With r²SCAN, we obtain for Zr substituting for Sc in MgScNiCu in F-43m (1 in 8) a density of states within about 0.4 eV of the Fermi level of 0.631 states/eV per atom.
With GGA-PBEsol, we obtain for Rh substituting for Pd (next to 6 Cu and 8 Pd) in Pd7Cu4Ga in P-3m1 (1 in 21) (remark: doubtful: the average over energy may be far from the value at the Fermi level itself, and can even change the other way) a density of states within about 0.4 eV of the Fermi level of 0.765 states/eV per atom.
With r²SCAN+SOC, we obtain for a neutral Si-on-Ti antisite in HfTiMoSi6 in P2 (36-atom cell) a density of states within about 0.4 eV of the Fermi level of 0.298 states/eV per atom.
With r²SCAN, we obtain for In$_\text{Ag}$ in AgCuAu$_{2}$Sn$_{2}$ in C2/m, No. 12 (1 in 6) a density of states within about 0.4 eV of the Fermi level of 0.309 states/eV per atom.
Calculations on neutral Vac$_\text{Ti}$ (site 1 of 2) in Ti$_{3}$NbRu$_{3}$Co in Amm2, No. 38 (32-atom cell) with r²SCAN yield a density of states within about 0.4 eV of the Fermi level of 0.450 states/eV per atom, a spin polarisation near the Fermi level of 36.31 %, a net spin moment of the cell of 4.409 μB and a largest spin moment on one atom of 1.568 μB.
With r²SCAN, we obtain for Y$_{3}$AlS in R-3m, No. 166 a density of states within about 0.4 eV of the Fermi level of 0.564 states/eV per atom.
With GGA-PBEsol, we obtain for Si$_\text{Al}$ in Hf$_{2}$ZrAl in P4/mmm, No. 123 (1 in 8) a density of states within about 0.4 eV of the Fermi level of 0.810 states/eV per atom.
With GGA-PBEsol, we obtain for Ba2TiFeO6 in Fm-3m a density of states within about 0.4 eV of the Fermi level of 0.347 states/eV per atom and a spin polarisation near the Fermi level of -75.76 %.
With HSE, we obtain for Se substituting for As (next to 1 As and 5 In) in InGaAs2 in Amm2 (1 in 24) (remark: doubtful: the cells may differ in a second way, such as a distortion that only some of them made, so their differences needn't come from the stated change) a density of states within about 0.4 eV of the Fermi level of 0.252 states/eV per atom.
With r²SCAN, we obtain for neutral H$_\text{i}$ in WPt$_{12}$ in Im-3, No. 204 (26-atom cell) a density of states within about 0.4 eV of the Fermi level of 0.968 states/eV per atom.
With GAM, we obtain for Y$_{4}$PtAu$_{3}$ in Pmm2, No. 25 a density of states within about 0.4 eV of the Fermi level of 0.769 states/eV per atom.
With HSE, we obtain for TaCr$_{5}$ in Cmmm, No. 65 a density of states within about 0.4 eV of the Fermi level of 0.421 states/eV per atom.
With HSE, we obtain for CuSbSnS$_{4}$ in Imma, No. 74 a density of states within about 0.4 eV of the Fermi level of 0.140 states/eV per atom.
Calculations on Mo$_\text{Nb}$ in a sheet of PdNb$_{2}$Te$_{6}$ (1 in 6) with r²SCAN+SOC yield a density of states within about 0.4 eV of the Fermi level of 0.298 states/eV per atom.
With TM, we obtain for neutral Vac$_\text{O}$ in SrCu$_{3}$O$_{4}$ in Pm-3n, No. 223 (32-atom cell) a density of states within about 0.4 eV of the Fermi level of 0.408 states/eV per atom.
With r²SCAN+D3(BJ)-ATM, we obtain for PtGaSi in P4/nmm a density of states within about 0.4 eV of the Fermi level of 0.316 states/eV per atom.